Simulation summary

Task: estimate the ωB97M-V/SMD//B3LYP-D4 result for the second transition state in the aqueous cleavage of the Si-N bond of Si(NH2)-NH at a corner of the cage Si4(NH)6, whose other corners bear H (a cluster model of silicon nitride) by F⁻ (3 further explicit waters, etchant at 1 mol/L, associative path; at this point: H transfer).
Answer: Si-N Wiberg bond order (bond to the leaving group) 0.66, intrinsic atomic orbital charge on the central Si 1.71 e and intrinsic atomic orbital charge on the leaving N -1.17 e